DFT results

Crystal, Space group, Case, Functional, Remark, ΔE_sub [eV]
Zr5Pb3, P63/mcm, "Sc substituting for Zr (8-fold site), 1 in 20", GGA-PBEsol, -, -0.19
Hf2ZrTiN4, P4/mmm, "Nb substituting for Zr, 1 in 4", HSE, -, 1.34
SrCaZnAs₂, Cmc2₁, "Si atom occupying an As lattice site (6-fold site), 1-in-12 replacement", GGA-PBEsol, -, 2.02
Mg₂Pd₃Si, R3̄m, "Ge atom occupying a Si lattice site, 1-in-4 replacement", HSE, -, 0.30
K₃GeSe₃, C2/m, "Ga atom occupying a Ge lattice site, 1-in-4 replacement", GGA-PBEsol, -, 0.24
γ-Ti₃O₅, -, "Rh atom occupying a Ti lattice site (site 1 of 2), 1-in-12 replacement", PET-MAD-S 1.6 (machine-learned potential), -, 5.42
Ag₈As, I4/mmm, "Pt atom occupying an Ag lattice site (next to 11 Ag and 1 As), 1-in-24 replacement", HSE, doubtful: it includes the strain energy of another functional's geometry, -0.37
kesterite Cu₂ZnGeTe₄, -, "Sn atom occupying a Te lattice site, 1-in-16 replacement", HSE, doubtful: it includes the strain energy of another functional's geometry, 1.96
AuCu6Sn5, P-6m2, "Pd substituting for Cu (site 1 of 3), 1 in 18", r²SCAN, doubtful, -1.05
2H-WTe2, P63/mmc, "Ca substituting for W, 1 in 8", SevenNet-0 (machine-learned potential), doubtful: it includes the strain energy of another functional's geometry, -1.58
PbO₂, Pnma, "Nb atom occupying a Pb lattice site, 1-in-8 replacement", vdW-DF-cx, doubtful: it includes the strain energy of another functional's geometry, -7.06
Ca4Zr3TaN8, R-3m, "O substituting for N (next to 3 Ca and 3 Zr), 1 in 16", GGA-PBEsol, -, -2.65
Ca₂Al₂O₅, Ima2, "Zr atom occupying an Al lattice site (4-fold site), 1-in-8 replacement", BEEF-vdW, doubtful: it includes the strain energy of another functional's geometry, 1.97
Ga₄Al₂N₃P₃, P2, "Sn atom occupying a P lattice site (next to 4 Ga), 1-in-6 replacement", HSE, doubtful: it includes the strain energy of another functional's geometry, 3.31
Ba₅Ga₅Sn, P6̄m2, "Hg atom occupying a Ga lattice site (3-fold site), 1-in-20 replacement", rev-vdW-DF2, doubtful: it includes the strain energy of another functional's geometry, 0.06
A15 Ta₃Au, -, "vanadium atom occupying an Au lattice site, 1-in-8 replacement", r2SCAN+rVV10, -, -0.81